Computed values

Compound  Case  Theory  Minimum interatomic separation between Co and H [Å]  Internuclear separation R(Co–Cl) [Å]
gaseous CoH2Cl⁺  quartet, rearranged, cation of: chlorodihydridocobalt  ωB97X-D3(BJ)  1.900  2.043